DFT results

MgCu2SiSe4 (Pmn21); r²SCAN; enthalpy of formation -0.64 eV/atom